Calculated properties

DFT-PBEsol gives Cu2HgSnS4 (space group I-42m) (+0.75% biaxial strain in the (001) plane) (remark: without LO-TO splitting) a highest-frequency Γ mode without LO–TO splitting of 335 1/cm. hybrid DFT (HSE06) gives Pb1 S1 Se3 Zn3 (space group Cm) (keeping the HgZn3SSe3 lattice) (remark: without LO-TO splitting) a highest-frequency Γ mode without LO–TO splitting of 331 1/cm. SevenNet-l3i5 (machine-learned potential) predicts that L12 NbIr3 (biaxially strained by +1.5% in the (001) plane) (remark: without LO-TO splitting) has a highest-frequency Γ mode without LO–TO splitting of 173 1/cm. r²SCAN+rVV10 gives ScInSb2S6 (space group R3m) (+3% biaxial strain in the (0001) plane) (remark: without LO-TO splitting) a highest-frequency Γ mode without LO–TO splitting of 310 1/cm. vdW-DF2 predicts that Pb2 S1 Se2 Sn1 (space group P-3m1) (remark: without LO-TO splitting) has a highest-frequency Γ mode without LO–TO splitting of 193 1/cm. DFT-PBEsol predicts that Br4 I2 Na2 Te1 (space group C2/m) (remark: without LO-TO splitting) has a highest-frequency Γ mode without LO–TO splitting of 189 1/cm. DFT (LDA) predicts that B1 Ni2 (space group I4/mcm) (pressurized to 6 GPa) (remark: without LO-TO splitting) has a highest-frequency Γ mode without LO–TO splitting of 529 1/cm. AM05 predicts that Al1 Cs1 Se3 (space group Cc) (remark: without LO-TO splitting) has a highest-frequency Γ mode without LO–TO splitting of 400 1/cm.